1. Pb2Mg2SSe3 in P4mm, +1.5% biaxial strain in the (110) plane: M06-SX theoretical band gap 1.70 eV
2. AgLiC<sub>2</sub>N<sub>2</sub> in R-3m: DFT (r2SCAN) theoretical band gap 2.21 eV
3. SnHf<sub>2</sub>S<sub>2</sub>Se<sub>4</sub> in P3m1, at 3 GPa: LDA (VWN) (remark: doubtful: the gap is so narrow that the bands may be crossed or inverted) theoretical band gap 0.08 eV
4. MgRu<sub>2</sub>Nb in Fm-3m: DFT-LDA theoretical band gap 0.00 eV
5. Ga<sub>4</sub>La<sub>2</sub>Si<sub>4</sub>ON in P4/mmm: MS1 theoretical band gap 0.00 eV
6. wurtzite zinc polonide, +3% biaxial strain in the (0001) plane, other dimensions held: SG4 theoretical band gap 0.00 eV
7. GaAu<sub>3</sub>Sr in P4/nmm: hybrid DFT (HSE06) theoretical band gap 0.00 eV
8. Mo<sub>2</sub>Re<sub>2</sub>TaTi in Imm2, at 10 GPa: DFT-LDA theoretical band gap 0.00 eV
9. Rb2TiWN4 in I-4, -1% biaxial strain in the (001) plane: hybrid DFT (HSE06) theoretical band gap 2.72 eV
10. K2NaTa3O9 in P-3m1: hybrid DFT (HSE06) theoretical band gap 3.57 eV
11. VBaAsO<sub>6</sub> in P-31m: hybrid DFT (HSE06) theoretical band gap 3.09 eV
12. AlSc<sub>6</sub>N<sub>7</sub> in I4/mmm, at 1.5 GPa: hybrid DFT (HSE06) theoretical band gap 0.97 eV
13. Al<sub>5</sub>NiCoRu<sub>3</sub> in P4mm, at 4 GPa: hybrid DFT (HSE06) theoretical band gap 0.00 eV
14. SiSe2 in P-3m1, +2.25% biaxial strain in the (0001) plane: M06-SX theoretical band gap 1.39 eV [lab value: unstrained SiSe2 (phase not stated): band gap = 2.4 eV]
15. AuLaOS in Cmme: hybrid DFT (HSE06) theoretical band gap 1.56 eV
16. CrCu<sub>2</sub>S<sub>4</sub> in I-42m: hybrid DFT (HSE06) theoretical band gap 1.18 eV